formula  symmetry  system  theory  remark  result
tantalum mononitride  P-62m  interstitial phosphorus (P_i) diffusion, in its stable configuration P displaces N and occupies its site, along [001], where diffusion is fastest, PH3 and H2 partial pressures of 1 bar each, dilute limit assumed, compound formation neglected  r2SCAN + harmonic transition-state theory  not checked against measurements; the small cell strains the interstitial, raising its energy; the small cell strains the saddle, raising its energy; one saddle of the network is mostly a move of host atoms, with an assumed prefactor; a lower path may have been missed  log10 of the permeability in atoms/(m s) (100 °C) -106.4; log10 of the permeability in atoms/(m s) (400 °C) -49.1; log10 of the permeability in atoms/(m s) (800 °C) -22.4
diamond cubic silicon  -  tellurium-carbon pair (Te_Si–C_i), total magnetic moment 0 μB for q = +2 and 1 μB for q = +1  DD-r2SCAN  the carrier changes its orbital on the way; such barriers missed their lab check, and real ones can be far lower  classical capture barrier from the configuration-coordinate curves (hole capture at charge +1) 0.27 eV; Marcus capture barrier (hole capture at charge +1) 0.02 eV